{"compound": "reactant complex of the gas-phase oxidative addition Rh(MeCp) + CH3OH → RhH(CH3O)(MeCp)", "system": "S = 1", "method": "ωB97X-D3(BJ)", "O-H distance (bond that the reaction breaks) [Å]": 0.96, "O-H Mayer bond order (bond that the reaction breaks)": 0.95, "Rh-O distance (bond that the reaction forms) [Å]": 2.25, "Rh-O Mayer bond order (bond that the reaction forms)": 0.21, "Rh-H distance (bond that the reaction forms) [Å]": 2.68, "Rh-H Mayer bond order (bond that the reaction forms)": 0.00}
{"compound": "transition state of the gas-phase oxidative addition Mo(EtCp)2 + CH3OH → MoH(CH3O)(EtCp)2", "system": "singlet-state reaction", "method": "ωB97X-D3(BJ)", "O-H distance (breaking bond) [Å]": 1.30, "O-H Mayer bond order (breaking bond)": 0.36, "Mo-O distance (forming bond) [Å]": 2.22, "Mo-O Mayer bond order (forming bond)": 0.36, "Mo-H distance (forming bond) [Å]": 1.75, "Mo-H Mayer bond order (forming bond)": 0.50}